formula; symmetry; case; method; remark; lowest optical phonon at the zone centre (negative if imaginary) [cm⁻¹]
SnHg3Pt2; #160; -; PET-MAD-S 1.6 (machine-learned potential); -; 33.55
Al4YN5; #87; -; PET-OMAD-S+D3(BJ) (machine-learned potential); -; -144.0
NbTa5C3N3; #44; -; PET-OMat-S (machine-learned potential); -; 134.4
ordered GeS0.25Te0.75; #6; -; SevenNet-l3i5 (machine-learned potential); -; 37.96
ordered W0.5Mo0.5SeTe; #187; -; MACE-MPA-0+D3(BJ) (machine-learned potential); -; 15.20
TiTe2; -; 2D sheet; DFT-PBEsol; -; 94.92
WSe3; P4/nmm; -; PET-OMAD-S (machine-learned potential); doubtful: it relaxed to a cell whose proportions differ from the given one's by over 8%; -57.54
Hf2Zr3N5; R-3m; -; PET-MAD-S 1.6 (machine-learned potential); -; 86.63